First-principles data

Formula, Symmetry, Method, Calculated minimum direct energy gap [eV], Calculated energy gap including spin-orbit interaction [eV]
monoclinic PdPtSbO6, "C2/c, No. 15", DFT-r2SCAN, 0.20, 0.09